DFT results

ScBiO₃ (space group Cc, monoclinic), under biaxial strain of -3% in the (001) plane; PET-OMAD-S (machine-learned potential); strain energy: 11.99 meV atom⁻¹; half-trace of the in-plane stress tensor (compression negative): -5.078 GPa